Simulation summary

Crystal  Symmetry  System  Method  Remark  Surface energy per unit area [J/m²]
Ir3MoTi4 (100)  I4/mmm  slab thickness = 6.6 Å  PET-OMAD-S (machine-learned potential)  -  2.45
Mo3Nb2Ta (110)  Amm2  slab thickness = 7.8 Å  HSE06  doubtful: it includes the strain energy of another functional's geometry  3.12
Pb2SnSSe2  Imm2  (010) surface, 12.0 Å film  PET-OMAD-S (machine-learned potential)  -  0.19
Ge3Si2C  P3m1  (11-20) surface, 5.6 Å film  HSE06  doubtful: it includes the strain energy of another functional's geometry  0.83
W6V5Ta (001)  Immm  slab thickness = 19.6 Å  SevenNet-l3i5 (machine-learned potential)  -  3.36
Pt6IrFe (100)  I4/mmm  slab thickness = 3.9 Å  HISS  doubtful: it includes the strain energy of another functional's geometry  2.43
Hf2NbC3  P-3m1  (10-10) surface, 11.1 Å film  LDA  doubtful: it includes the strain energy of another functional's geometry  3.94
Ba2AuO2I  R-3m  (11-20) surface, 10.8 Å film  rev-vdW-DF2  doubtful: it includes the strain energy of another functional's geometry  0.52
La2Pd6In  P-3m1  (10-11) surface, 11.6 Å film  r2SCAN  -  1.15
Sc2YN3 (100)  Pmmn  slab thickness = 9.7 Å  BEEF-vdW  doubtful: it includes the strain energy of another functional's geometry  2.35
Mn4GaAl5  C2/m  (100) surface, 5.9 Å film  r2SCAN  -  1.66
AlZn7 (100)  I4/mmm  slab thickness = 7.7 Å  PBEsol  -  1.14
MgVO3  Cmcm  (010) surface, 10.1 Å film  HSE06  -  0.81
Cu3Ag2Pt (11-20)  R3m  slab thickness = 6.8 Å  EAM (force field)  -  1.58
PdKH (100)  Cmcm  slab thickness = 8.2 Å  r2SCAN  -  0.37
IrCr (101)  P4/mmm  slab thickness = 10.7 Å  SevenNet-0 (machine-learned potential)  -  1.81